formula; symmetry; system; measured; method; remark; defect formation energy [eV]
defect chalcopyrite zinc indium telluride; -; neutral indium vacancy defect (site 2 of 2), 35-atom host supercell, chemical potentials taken from the elemental phases; -; r2SCAN; doubtful: it includes the strain energy of another functional's geometry; 2.45
orthorhombic ordered W₀.₅Mo₀.₅Se₂; Pmmn, #59; neutral tungsten vacancy defect, 24-atom host supercell, chemical potentials taken from the elemental phases; -; rev-vdW-DF2; -; 4.67
ZnCdGaAl3O8; R3m; neutral Cd-on-Al antisite, 28-atom cell, from the pure elements; -; PBEsol; doubtful; 7.27
rhombohedral ordered Ge₁.₅Si₁.₅N₄; R-3m, #166; neutral germanium-on-silicon antisite (4-fold site), 28-atom host supercell, chemical potentials taken from the elemental phases; -; TPSS; doubtful: it includes the strain energy of another functional's geometry; 2.10
orthorhombic ordered W₀.₂₅Mo₀.₇₅Se₀.₅Te₁.₅; Pmm2, #25; neutral hydrogen interstitial, 24-atom host supercell, chemical potentials taken from the elemental phases; -; PET-MAD-S 1.6 (machine-learned potential); doubtful: it includes the strain energy of another functional's geometry; 0.34
delta′-niobium(III) nitride; -; neutral nitrogen vacancy defect, 36-site supercell, μ_N at the N-rich limit; -; PET-MAD-S 1.6 (machine-learned potential); -; 1.92
cubic In₃Te₄; Fd-3m, #227; neutral carbon interstitial, 28-site supercell, μ_In at the In-rich limit; -; r²SCAN+D3(BJ)-ATM; doubtful: it includes the strain energy of another functional's geometry; 3.31
hexagonal diamond Si; P63/mmc; neutral Si vacancy, 36-atom cell, from the pure elements; Si (Fd-3m): vacancy formation energy = 3.95 eV (single crystal, from unified metal diffusion and crystal growth defect data); optB86b-vdW; doubtful: it includes the strain energy of another functional's geometry; 3.31
hexagonal NbMoSe₄; P-6m2, #187; neutral selenium vacancy defect (next to 3 Nb), 24-atom host supercell, chemical potentials taken from the elemental phases; -; PBE+rVV10L; doubtful: it includes the strain energy of another functional's geometry; 2.29
orthorhombic Li₇Pb₂; Cmmm, #65; neutral lithium-on-lead antisite (next to 13 Li and 1 Pb), 36-site supercell, μ_Pb at the Pb-rich limit; -; r²SCAN+rVV10; doubtful: it includes the strain energy of another functional's geometry; 1.76
trigonal Al₆P₅N; P31m, #157; neutral hydrogen interstitial, 36-atom host supercell, chemical potentials taken from the elemental phases; -; MACE-MPA-0 (machine-learned potential); -; 0.83
rhombohedral PtAgCu₃; R3m, #160; neutral silver-on-platinum antisite, 35-atom host supercell, chemical potentials taken from the elemental phases; -; r²SCAN+SOC; doubtful: it includes the strain energy of another functional's geometry; 0.62
rhombohedral Sc₂Y₂AlN₅; R3m, #160; neutral yttrium vacancy defect (site 2 of 2), 30-atom host supercell, chemical potentials taken from the elemental phases; -; PBE; doubtful: it includes the strain energy of another functional's geometry; 7.68
orthorhombic TiNbB₂; Amm2, #38; neutral titanium vacancy defect, 28-atom host supercell, chemical potentials taken from the elemental phases; -; PET-OMat-S (machine-learned potential); -; 4.68
zinc-blende indium monophosphide; -; neutral indium vacancy defect, 32-site supercell, μ_In at the In-rich limit; -; PBE+D4; doubtful: it includes the strain energy of another functional's geometry; 4.55
hexagonal CrFeB₄; P-6m2, #187; neutral chromium-on-iron antisite, 24-atom host supercell, chemical potentials taken from the elemental phases; -; PBEsol; -; 0.10
tetragonal ordered Hf₀.₇₅Zr₀.₂₅O₂; P-42m, #111; neutral native hafnium interstitial, 24-atom host supercell, chemical potentials taken from the elemental phases; -; SevenNet-l3i5 (machine-learned potential); -; 4.54
rhombohedral LiCu₃O₂; R-3m, #166; neutral native oxygen interstitial, 24-atom host supercell, chemical potentials taken from the elemental phases; -; vdW-DF-cx; -; -0.51
monoclinic ordered GaAs₀.₈Sb₀.₂; Cm, #8; neutral gallium vacancy defect (site 3 of 5), 30-atom host supercell, chemical potentials taken from the elemental phases; -; SevenNet-0 (machine-learned potential); -; 0.91
rhombohedral ordered AlP₀.₂₅As₀.₅Sb₀.₂₅; R3m, #160; neutral aluminum-on-antimony antisite, 32-atom host supercell, chemical potentials taken from the elemental phases; -; MACE-MPA-0 (machine-learned potential); -; 1.51
tetragonal RuAl₂; I4/mmm, #139; neutral ruthenium vacancy defect, 27-site supercell, μ_Al at the Al-rich limit; -; MACE-MPA-0 (machine-learned potential); -; 0.62
LaIrSi3; I4mm; neutral La vacancy, 25-atom cell, from the pure elements; -; revTPSS; doubtful: it includes the strain energy of another functional's geometry; 5.24
monoclinic Pt₃NiGeSi₃; Pm, #6; neutral silicon-on-germanium antisite, 32-atom host supercell, chemical potentials taken from the elemental phases; -; vdW-DF-cx; doubtful: it includes the strain energy of another functional's geometry; -0.50
hexagonal thorium monosilicide; P6₃/mmc, #194; neutral silicon vacancy defect, 32-site supercell, μ_Si at the Si-rich limit; -; r²SCAN+SOC; doubtful: it includes the strain energy of another functional's geometry; 2.08
trigonal CuSi₂P₃; P3m1, #156; neutral copper vacancy defect, 24-atom host supercell, chemical potentials taken from the elemental phases; -; PBE; -; 1.14
hexagonal W₂AlN; P6₃/mmc, #194; neutral tungsten-on-aluminum antisite, 32-atom host supercell, chemical potentials taken from the elemental phases; -; SevenNet-l3i5 (machine-learned potential); -; 1.42
orthorhombic CsScBr₂Cl; Cmmm, #65; neutral scandium vacancy defect, (110) biaxial strain ε = +2.25%, 30-atom cell, relative to the pure elements; -; PBE; doubtful: it includes the strain energy of another functional's geometry; -1.15
β-indium(II) selenide; -; neutral indium vacancy defect, +1.5% biaxial (0001) strain, 32-atom supercell, In-rich conditions; -; PBE+D3(BJ); -; 2.57
hexagonal NaSnP; P6₃mc, #186; neutral native phosphorus interstitial, 24-atom host supercell, chemical potentials taken from the elemental phases; -; PBE+D3; doubtful: it includes the strain energy of another functional's geometry; 1.35
orthorhombic Ti₄PtAl₇; Pmmm, #47; neutral aluminum vacancy defect (site 3 of 5), 24-atom host supercell, chemical potentials taken from the elemental phases; -; PBE; -; 2.36
Ga2Al5P2As5; Cm; neutral As-on-P antisite (site 1 of 2), 42-atom cell, from the pure elements; -; SevenNet-0 (machine-learned potential); -; 0.24
orthorhombic ZrPtGe₂; Pmn2₁, #31; neutral native zirconium interstitial, 32-atom host supercell, chemical potentials taken from the elemental phases; -; r2SCAN; doubtful: it includes the strain energy of another functional's geometry; 1.59